Simulation summary

crystal  symmetry  system  method  remark  vertical PL energy, conduction band electron captured by the defect at q = +2 [eV]  vertical absorption energy for exciting a valence band electron to the defect at charge +2 [eV]
4H-SiC  P63mc  Si on C's site next to interstitial O, on the quasi-cubic site of C, net spin 0 μB at charge +2 and 1 μB at charge +1, in a metastable form at charge +2  r2SCAN  one charge is never the lowest (negative U); such energies were too low in their lab check  0.56  2.05